1. Al(acac)(CH3)(ads) → Al(acac)(ads) + CH3(ads) on Pt(111), acac: acetylacetonate: non-spin-polarized r2SCAN+rVV10//rev-vdW-DF2 (remark: the same calculation in rev-vdW-DF2 missed its lab check; these minima needn't be the lowest) Ea (forward, from the last local minimum before the TS) 0.137 eV, reverse activation barrier from the local minimum immediately after the transition state 0.368 eV
2. Si0.5Ge0.5(100)-(2×1), with one H on each dimer atom, etch step (*GeH)(*Si)2Si(OH) + H2O(g) + H2O(g) → (*GeH)(*Si)Si(OH)2 + *SiH + H2O(g) (H2O breaking the Si-Si back bond, with a second H2O as the proton's relay), at the Si that starts bonded to O at 1.66, Si at 2.35, Si at 2.36 and Ge at 2.47 Å, whose 2.36 Å bond breaks, 1.22 nm² cell: r2SCAN+rVV10 (remark: one random arrangement of the alloy) bond length d_Si–O in the product for the bond formed in the reaction 1.65 Å, bond length d_Si–H in the product for the bond formed in the reaction 1.49 Å
3. the product complex of the gas-phase ligand exchange WCl5 + Ga(CH3)3 → W(CH3)Cl4 + Ga(CH3)2Cl, doublet: PBE0-D3(BJ)//ωB97X-D3(BJ) (remark: not checked against measurements; strong spin-orbit coupling is left out) enthalpy change from the free reactants at 298 K -127.9 kJ/mol
4. MeOH adsorbed on bare amorphous HfO2, coverage 0.84 per nm², reacted: split into CH3O (on Hf) and H (on O), 1 O-H bond opened: rev-vdW-DF2//r2SCAN+rVV10 (remark: not checked against measurements; one small patch, and a learned potential made the glass; other products may be lower) reactive adsorption energy from the gas (negative if exothermic) -2.09 eV
5. cubic C [Fd-3m, No. 227], Be_{C}–O_{C}, charge -1, spin 1/2, about Cs symmetry, nucleus: C with 4 C at 1.49 to 1.55 Å, 1.49 Å from the atom with the most spin: HSE06 isotropic HFCC for ¹³C -27.8 MHz, ¹³C anisotropic hyperfine parameter b (A∥ = a + 2b) 1.01 MHz, integrated spin magnetization in the atom's Voronoi volume -0.005 electrons, l = 0 projected spin population in the atom's PAW sphere -0.004 electrons, atomic p spin population ρp (PAW sphere) -0.018 electrons
6. amorphous In-Zn oxide (In:Zn = 1:5), O atom (neighbours Zn at 1.94 Å (which has 4 O), Zn at 1.95 Å (3 O), Zn at 2.02 Å (4 O), Zn at 2.11 Å (4 O); 3.54 Å from the defect) at an O vacancy holding one H (charge -1; as H on metal; the missing O was bonded to 1 In and 3 Zn; nearest metals Zn at 1.9 Å, Zn at 2.0 Å, Zn at 2.1 Å, In at 2.6 Å and Zn at 3.1 Å): r2SCAN ΔSCF (remark: not checked against measurements; a learned potential made the glass; metals trap two of the electrons, and in HSE06 such forms are almost never as stable as charge +1; without the cell's charged background, about 0.2 eV higher per unit of positive charge) O 1s chemical shift in binding energy, referenced to the average of all O sites in the defect-free film -0.30 eV
7. α-cristobalite SiO2(101) with 4.9 single silanols per nm², C atom (in C12H21O5Ti; bonded to 3 H and C; C-C 1.51 Å; one of 4 alike) of the adsorbed product of the step O-Ti(C5Me5)(OMe)2* + O3 → O-Ti(OMe)2(C5Me5O3)* (earlier: Ti(C5Me5)(OMe)3 binds at O-H and loses OMe as MeOH), coverage 0.61 per nm²: r2SCAN+rVV10 (remark: the product may have lower forms) C–H bond length 1.09 Å, height along the surface normal, measured from the adsorbate-free slab's topmost heavy atom 1.3 Å
8. 4H-SiC, S_{C}–V_{C}, h-site C next to h-site C, N↑ − N↓ equivalent to 1 μB with defect charge +1 and 0 μB with defect charge 0: r2SCAN + one-dimensional multiphonon theory with HSE06 coupling (remark: other routes probably dominate; such values missed their lab check badly, and real capture can be far faster) σn (direct multiphonon, 300 K, q = +1) 1.8e-16 cm², hole trapping cross-section at 300 K, direct multiphonon mechanism, trap charge 0 before capture 9.3e-18 cm²